Simulation summary

## amorphous InGaZnO4 of low density (4.75 g/cm³), In atom (bonded to 5 O at 2.05 to 2.29 Å), defect-free, quenched sample 4
LAK on r2SCAN geometries results
remark: such values missed their lab check, which had only other elements; a learned potential made the glass
¹¹⁵In quadrupolar coupling constant C_Q: 348 MHz